formula, space group, case, theory, remark, substitution energy [eV]
K₂Na₂ThO₄, C2/m, "rubidium replacing potassium, 1 in 6", r²SCAN+D4, -, 0.15
KAcCl4, P4/mmm, "Cs substituting for K, 1 in 4", BEEF-vdW, doubtful: it includes the strain energy of another functional's geometry, 0.16
Rh₂AgSe₄, I4₁/amd, "tellurium replacing selenium, 1 in 16", HSE06, -, 0.08
copper sesquioxide (Cu₂O₃), Fdd2, "cadmium replacing copper, 1 in 12", vdW-DF2, doubtful: it includes the strain energy of another functional's geometry, -0.29